Computed values

[PBEsol ΔSCF on r2SCAN+rVV10 geometries] hydroxylated α-Al2O3(0001) slab carrying 15.3 bridging OH groups per square nanometer of surface, Al atom (in AlHO; bonded to O, and to 3 O of the surface) of the adsorbed product of the step (O)2AlMe* + H2O → (O)2Al(OH)* + CH4 (earlier: AlMe3 monomer binds at O-H and loses Me as CH4, then the grafted group loses Me as CH4 to another O-H), coverage 0.73 per nm² (remark: not checked against measurements; the product may have lower forms): aluminum 2p3/2 core-electron binding energy shift (ΔCEBE) from Al bonded to 3 C in an isolated Al(CH₃)₃ molecule = -1.69 eV
[CCSD(T)//ωB97X-D3(BJ)] gas-phase dissociative electron attachment e⁻ + Se(SiMe3)F → Se(SiMe3) + F⁻ (remark: not checked against measurements): thermochemical threshold Eth(0 K) = -0.02 eV
[HSE06 on r2SCAN geometries] amorphous In-Ga-Zn oxide (In:Ga:Zn = 1:1:2), Zn atom (bonded to 3 O; to 4 O without the defect; 2.91 Å from the defect) at an O vacancy holding two H (charge +2; as one H on metal and a hydroxyl; the missing O was bonded to 2 In and 2 Zn; nearest metals Zn at 1.8 Å, In at 2.1 Å, In at 2.4 Å, Zn at 3.0 Å and Ga at 3.4 Å) (remark: such values missed their lab check; a learned potential made the glass): C_Q(⁶⁷Zn) = 55.6 MHz
[HSE] polar Pca2₁ phase of Hf0.5Zr0.5O2 with 3.12 cat.% C, stress-free, one quasi-random Zr16Hf15CO64 cell (remark: not checked against measurements): orientationally averaged ε∞ = 4.48
[HSE06 on r2SCAN+rVV10 geometries] a free-standing (001) film of 6 cation layers cut from polar orthorhombic (Pca21) Hf0.5Zr0.5O2, polar axis c, Hf and Zr in alternate planes, with 3 H2O taken up on each face and 1 × (H⁺ taken off on the positive face and H⁺ added on the negative face) per 26 Å² cell (remark: not checked against measurements): surface energy (mean of both faces, relative to the crystal and free H2O at 0 K) = -0.38 J/m2, formation energy relative to monoclinic P21/c bulk and gas-phase H2O at 0 K = -37.7 meV per cation, relative energy of the parent bulk polymorph, referenced to bulk monoclinic P21/c = 67.1 meV per cation
[HSE06+D3(BJ)] an O vacancy near the interface of amorphous HfO2 on monolayer WSe2, 4.2 Å into the amorphous HfO2 from interface 2, at a site bonded to 3 Hf (remark: one site in one model): net spin moment of the cell at charge +2 = 0.00 μB, shortest Hf-Hf distance across the vacancy in charge state +2 = 3.57 Å
[HSE] Y3Al5O12 garnet, titanium on the yttrium site (Ti_{Y}), with the pure elements as reservoirs (remark: a hybrid suits this metal reservoir poorly; not checked against measurements): formation energy (EF = Eg/2) = 2.68 eV, favored charge state for the Fermi level at the gap center = 0.00 e, defect formation energy ΔHD,q (q = +1, EF = EV) = -0.28 eV, defect formation energy ΔHD,q (q = 0, EF = EV) = 2.68 eV, defect formation energy ΔHD,q (q = -1, EF = EV) = 7.63 eV
[r2SCAN ΔSCF on HSE06 geometries] SiO2 on the polar faces of 4H-SiC, Si atom (bonded to 2 O at 1.64 Å and 2 C at 1.88 to 1.91 Å; bonded to the added C; 1.2 Å into the amorphous SiO2 from the interface at the C face (000-1) of 4H-SiC) at interstitial C (charge 0; 2.2 Å into the amorphous SiO2 from the interface at the C face (000-1) of 4H-SiC) in a stack (remark: atoms' shifts narrowly missed their lab check; one small model of the interface; atoms move off their sites; the frozen core made Si's shifts 12% too large in test molecules; includes this model's interface dipole): Si 2p binding energy shift with respect to the average in the interior of defect-free 4H-SiC = 1.18 eV
[HSE06 on r2SCAN geometries] amorphous InGaZnO4, O atom (bonded to 1 In, 1 Ga and 1 Zn; 3.20 Å from the defect) at interstitial H (charge -1; as a hydroxyl; nearest metals Zn at 2.4 Å, Ga at 2.4 Å, Zn at 2.7 Å, In at 3.1 Å and In at 3.3 Å) (remark: such values missed their lab check; a learned potential made the glass; metals trap two of the electrons, and in HSE06 such forms are almost never as stable as charge +1; includes a lasting rearrangement of the glass): ¹⁷O quadrupolar coupling constant C_Q = 4.60 MHz
[r²SCAN] L10 TiAl(101) / 7 atomic planes of Ta-terminated rock-salt TaN(111) / L10 TiAl(101) junction, listed from the bottom up, matched at 8:13:8 surface cells, strained by up to 1.2%, each crystal's close-packed rows turned from the last one's by 14° then 14°, the two leads aligned (remark: an idealized interface; a lower electronic state may exist): interlayer separation d (lower TiAl/TaN) = 2.38 Å, d_min(Al-N) between the bottom TiAl and the TaN = 3.63 Å, d_min(Al-Ta) between the bottom TiAl and the TaN = 2.62 Å, d_min(Ti-N) between the bottom TiAl and the TaN = 3.62 Å, d_min(Ti-Ta) between the bottom TiAl and the TaN = 2.65 Å
[r²SCAN] amorphous InGaO_x (In/Ga = 1/1), Ga atom (bonded to 4 O; 2.72 Å from the defect) at an O vacancy (charge 0; the missing O was bonded to 1 In and 2 Ga; nearest metals Ga at 1.6 Å, In at 1.6 Å, Ga at 2.7 Å, Ga at 3.0 Å and In at 3.2 Å) (remark: such values missed their lab check; a learned potential made the glass): ⁷¹Ga NMR quadrupolar coupling parameter C_Q = -27.1 MHz, EFG asymmetry parameter η = 0.80
[TASK on r2SCAN geometries] Si3Ge (P-4m2) doped with bismuth to 2.5×10²⁰ cm⁻³ (0.694% of the silicon sites), ordered alloy, periodic array of neutral dopants, site beside 2 Si and 2 Ge, at the undoped r2SCAN lattice, site symmetry mm2, no spin-orbit coupling (remark: not checked against measurements): computed intrinsic band gap of the host material = 0.756 eV